Crystal	Symmetry	Functional	Result
TaWSe4	P-6m2, #187	hybrid DFT (HSE06)	sizes of the largest moments within atomic spheres (Ta) 0.36 μB
Cs2NbNiS4	Fddd	hybrid DFT (HSE06)	sizes of the largest moments within atomic spheres (Ni) 0.92 μB
CaCoTeO6	C2	hybrid DFT (HSE06)	sizes of the largest moments within atomic spheres (Co) 0.92 μB
KBa4Cl10	C2/m	hybrid DFT (HSE06)	sizes of the largest moments within atomic spheres (Cl) 0.41 μB